Computed values

- the reaction Ir(acac)3* → Ir(acac)2* + acac* on Ir(111), acac: acetylacetonate: harmonic transition-state theory on RPBE//rev-vdW-DF2 (remark: the barrier may be far too high, as the path may not begin at the reactant's lowest pose; DFT didn't follow the whole path; the reactant is unbound in this method, so this means little) log10 of the forward rate constant in s⁻¹ at 200 °C 0.4, log10 of the forward rate constant in s⁻¹ at 300 °C 2.8, log10 of the forward rate constant in s⁻¹ at 400 °C 4.5